Computed values

formula	symmetry	system	functional	remark	result
BeCd₃Se₂Te₂	C2, No. 5	-	PBEsol	doubtful	ε_∞ (isotropic average) 8.155; static refractive index n(0) averaged over directions 2.856
BeCd₃S₄	P-43m, No. 215	+0.5% biaxial strain in the (001) plane	BLYP+D3(BJ)	-	static k value 9.4
Ir₄BiSb₃P₄	P1, No. 1	-	r2SCAN	doubtful	hole effective mass (harmonic mean over directions) 0.246 m_0
ScNi₂Si	P6₃/mmc, No. 194	-	HSE06	-	computed electronic band gap 0.00 eV
YZrAl	P4/nmm, No. 129	-	PBEsol	-	ΔH_f -0.27 eV per atom
GeSSe	Cmmm	-	HSE06+D3(BJ)	-	computed electronic band gap 2.24 eV
Hg₄SeTe₃	P3m1, No. 156	-	r2SCAN	-	theoretical density 7.711 g/cm3; average nearest-neighbor distance 2.783 Å; a-axis length 4.578 Å; length of lattice vector c 15.00 Å; mean distance d_avg of the 4 nearest atoms from the Se site 2.736 Å
MgCd₂Hg₂Te₅	R3m, No. 160	+1% biaxial strain in the (0001) plane	r2SCAN	-	energy relative to the unstrained structure 1.578 meV/atom; average in-plane stress (tensile positive) 0.710 GPa
Sc₂MoSi₅	I4mm, No. 107	-	MS-PBEl	-	DOS within ~0.2 eV of E_F 0.510 states/eV per atom
hexagonal Li3P	P63/mmc	at 12 GPa	r2SCAN	doubtful	average nearest-neighbor distance 2.287 Å
TiS₂	P6₃mc, No. 186	+2.4% biaxial strain in the (0001) plane	r²SCAN+D3(BJ)	-	energy relative to the unstrained structure 11.99 meV/atom; average in-plane stress (tensile positive) 3.981 GPa
Ga₃BN₂P₂	P3m1, No. 156	on the lattice of Al3BN2P2	r2SCAN	without LO-TO splitting	highest-frequency Γ mode without LO–TO splitting 891 1/cm
La₃NOS₂	C2/m, No. 12	+1.5% shear strain between [100] and [010]	PBEsol	-	min. optical phonon freq. at Γ (imag. as negative) 62.71 1/cm; ε_∞ (isotropic average) 6.353; static refractive index n(0) averaged over directions 2.521
MoVN₂	P-6, No. 174	-	r2SCAN	-	electrical resistivity at 300 K 14.9 μΩ-cm
YAgAs	P63/mmc	-	TPSS	-	cell volume per atom 20.9 Å^3/atom
VNbP₂	Pmc2₁, No. 26	-	r²SCAN+SOC	-	DOS within ~0.2 eV of E_F 0.484 states/eV per atom
Mg2CdZnO4	P-42m	-	r²SCAN+D3(BJ)-ATM	without LO-TO splitting	highest-frequency Γ mode without LO–TO splitting 540 1/cm
Mg₃Au₂Cu	Cmmm, No. 65	-	PET-OMat-S (machine-learned potential)	-	ΔH_f -0.44 eV per atom
Ba₂RuH₆	Fm-3m, No. 225	-	HSE06	without LO-TO splitting	highest-frequency Γ mode without LO–TO splitting 1729 1/cm
CaCl₄	P-1, No. 2	-	PBEsol	-	compression modulus 15 GPa
VRu₂	Immm, No. 71	+1.6% biaxial strain in the (100) plane	PBEsol	-	cell volume per atom 13.6 Å^3/atom
VCr₃B₂	Fmm2, No. 42	+1.6% uniaxial strain along [001]	HISS	-	min. optical phonon freq. at Γ (imag. as negative) -124.1 1/cm
K₃Sc₃Se₂STe₃	Cm, No. 8	+1.6% uniaxial strain along [100]	HSE06	-	computed E_g (direct) 2.296 eV
BN	Fmm2	+1% biaxial strain in the (010) plane	r²SCAN+rVV10	-	energy relative to the unstrained structure 5.835 meV/atom; average in-plane stress (tensile positive) 10.75 GPa